{"formula": "Ga₆AsP₂Sb₃", "sg": "#157", "xc": "r2SCAN+rVV10", "remark": "doubtful: it includes the strain energy of another functional's geometry", "mixing energy relative to Ga₂AsSb and Ga₂PSb in the P3m1 structure [meV per atom]": -1.489}